compound & space group & case & method & result \\
\hline
tetragonal As2 Ba1 Co6 & P4/mmm, tetragonal & +2.4% biaxial (001) strain at constant perpendicular cell length & DFT-PBEsol & electronic DOS in a window of about ±0.2 eV centered on the Fermi energy 1.115 states/eV per atom; spin polarisation near the Fermi level -34.08 %; largest on-site spin moment 1.795 Bohr magnetons; average of the two in-plane principal stresses (tension taken as positive) 4.308 GPa \\
monoclinic Ge2 Ni1 Ru1 & P2$_{1}$/m, monoclinic & - & HISS+SOC & electronic DOS in a window of about ±0.2 eV centered on the Fermi energy 0.246 states/eV per atom \\